When the [Ir(OH)2(H2O)4]2+ cation in aqueous media (octahedral, doublet) is calculated with B3LYP-D4/C-PCM with no outer waters, the bond length from Ir to hydroxide is 1.908 Å, the shortest bond length from Ir to water is 2.055 Å and the longest bond length from Ir to water is 2.099 Å.